Simulation summary

Within ωB97M-V/C-PCM//B3LYP-D4, the aqueous cleavage of the Ge-Ge bond of Ge(GeH3)(OH)2-GeH3 (a cluster model of germanium) by water (3 further explicit waters, in pure water, associative path) (remark: this method missed its lab check; ωB97M-V's barriers for Ge and SiGe are far above those from measured etch rates) is found to have a maximum Gibbs energy rise from the reactants or any minimum to a later transition state at 25 °C of 140.0 kJ/mol and a log10 of the Eyring rate constant per bond (s⁻¹) in pure water at 25 °C of -11.7.